Computed values

Crystal, Space group, Theory, Cell volume per atom [Å³/atom]
SrCr3O4, Pm-3n, r²SCAN, 12.4
CuCd2AlTe4, I-42m, r²SCAN, 31.1